Calculated properties

WSn$_2$ (#181) / r²SCAN (remark: doubtful: it includes the strain energy of another functional's geometry) / formation energy from the elements: 0.6 eV/atom
Ga$_3$PAs$_2$ (#156) / PET-OMAD-S (machine-learned potential) / formation energy from the elements: -0.3 eV/atom
GaAlB$_2$As$_4$ (#25) / GGA-PBEsol / formation energy from the elements: 0.4 eV/atom
HfTi$_2$NbSi$_8$ (#38) / PET-OMAD-S (machine-learned potential) / formation energy from the elements: -0.6 eV/atom
indium(II) sulfide (#186) / DFT-LDA / formation energy from the elements: -0.4 eV/atom [observed: InS (Pnnm): formation enthalpy = -0.729 eV/atom (298 K, combustion calorimetry)]
Sc$_4$S$_3$Se$_3$, two-dimensional (2D) nanosheet / MACE-MPA-0 (machine-learned potential) / formation energy from the elements: -1.8 eV/atom
TiGeO4 (F-43m) / r²SCAN / formation energy from the elements: -2.4 eV/atom
MgZn5O6 (P3m1) / GGA-PBE / formation energy from the elements: -1.6 eV/atom
cubic CsPbCl3 (Pm-3m) / AM05 (remark: doubtful: it includes the strain energy of another functional's geometry) / formation energy from the elements: -1.5 eV/atom
LiNaIn$_2$Se$_4$ (#82) / GGA-PBE (remark: doubtful: it includes the strain energy of another functional's geometry) / formation energy from the elements: -0.8 eV/atom
WMoS6 (P4/mmm) / r²SCAN / formation energy from the elements: -0.1 eV/atom
InAlAsSb (#25) / GGA-PBE / formation energy from the elements: -0.2 eV/atom
NbSe$_2$F (#38) / GGA-PBEsol / formation energy from the elements: -1.1 eV/atom
CsRbSnI6 (F-43m) / GGA-PBEsol / formation energy from the elements: -1.1 eV/atom
Ba$_2$CaSn$_3$O$_9$ (#123) / DFT-LDA (remark: doubtful: it includes the strain energy of another functional's geometry) / formation energy from the elements: -2.5 eV/atom
CrMn$_6$SbO$_{12}$ (#12) / PBE+U / formation energy from the elements: -1.9 eV/atom
CuBiSe$_2$ (#160) / GGA-PBE (remark: doubtful: it includes the strain energy of another functional's geometry) / formation energy from the elements: -0.1 eV/atom [observed: CuBiSe2 (phase not stated): formation enthalpy = -105.9 kJ/mol (298 K, EMF)]
SnGe$_2$O$_6$ (#21) / SevenNet-l3i5 (machine-learned potential) / formation energy from the elements: -1.5 eV/atom
orthorhombic Mo₃ReS₈ (Pmm2) / GGA-PBEsol (remark: doubtful: it includes the strain energy of another functional's geometry) / formation energy from the elements: -0.8 eV/atom
CeCuSn (P63mc) / PBE+D3 (remark: doubtful: it includes the strain energy of another functional's geometry) / formation energy from the elements: -0.4 eV/atom
TaNbP$_2$ (#156) / GGA-PBE / formation energy from the elements: -0.2 eV/atom
GaAlSb$_2$ (#26) / GGA-PBEsol / formation energy from the elements: -0.1 eV/atom
Sb$_3$InO$_4$Se$_2$ (#38) / GGA-PBEsol / formation energy from the elements: -1.0 eV/atom
YSc$_3$Al$_3$N$_7$ (#160) / SCAN (remark: doubtful: it includes the strain energy of another functional's geometry) / formation energy from the elements: -1.7 eV/atom